Calculated properties

## La3Co (Pnma), (100)-oriented surface, 6.9 Å film
SOGGA results
remark: doubtful: it includes the strain energy of another functional's geometry
surface formation energy: 1.07 J/m²

## ordered Ta0.125Nb0.875 (I4/mmm), (100)-oriented surface, 4.6 Å film
hybrid DFT (HSE06) results
remark: doubtful: it includes the strain energy of another functional's geometry
surface formation energy: 2.34 J/m²

## LaYAgCu (F-43m), (110)-oriented surface, 12.7 Å film
DFT (r2SCAN) results
surface formation energy: 0.93 J/m²

## TiRu2Ni3Al4 (P4mm), (110) surface, 8.4 Å film
BLYP results
remark: doubtful: it includes the strain energy of another functional's geometry
surface formation energy: 1.17 J/m²

## Ta3In2Se6 (R32), (10-11)-oriented surface, 15.1 Å film
vdW-DF3-opt1 results
remark: doubtful: it includes the strain energy of another functional's geometry
surface formation energy: 1.04 J/m²

## Ag2CrGaF8 (Cmmm), (010)-oriented surface, 7.6 Å film
r2SCAN+rVV10 results
remark: doubtful: it includes the strain energy of another functional's geometry
surface formation energy: 0.21 J/m²

## Ba2LaAu (P4mm), (110)-oriented surface, 11.1 Å film
WC results
remark: doubtful: it includes the strain energy of another functional's geometry
surface formation energy: 0.70 J/m²

## Mo4C3 (R3m), (11-20)-oriented surface, 4.5 Å film
DFT (r2SCAN) results
surface formation energy: 2.66 J/m²

## NpTe (Fm-3m), (110) surface, 12.9 Å film
DFT-PBEsol results
surface formation energy: 1.04 J/m²

## Cd2HgTe3 (Imm2), (010)-oriented surface, 13.8 Å film
r2SCAN+D3(BJ)-ATM+SOC results
remark: doubtful: it includes the strain energy of another functional's geometry
surface formation energy: 0.35 J/m²

## Pd7AlGe2 (I4/mmm), (100) surface, 8.0 Å film
hybrid DFT (HSE06) results
remark: doubtful: it includes the strain energy of another functional's geometry
surface formation energy: 1.25 J/m²

## TaIr2 (I4_1/amd), (001)-oriented surface, 12.0 Å film
DFT (r2SCAN) results
surface formation energy: 3.27 J/m²

## AlSb (Cm), (010)-oriented surface, 6.4 Å film
hybrid DFT (HSE06) results
remark: doubtful: it includes the strain energy of another functional's geometry
surface formation energy: 0.29 J/m²

## SrIn8 (I4/mmm), (100) surface, 14.7 Å film
hybrid DFT (HSE06) results
remark: doubtful: it includes the strain energy of another functional's geometry
surface formation energy: 0.40 J/m²

## CsYbS2 (R-3m), (11-20)-oriented surface, 5.9 Å film
HSE12s results
remark: doubtful: it includes the strain energy of another functional's geometry
surface formation energy: 0.63 J/m²

## SrYZn2Ga2 (P-3m1), (11-20)-oriented surface, 6.7 Å film
DFT-PBEsol results
surface formation energy: 1.27 J/m²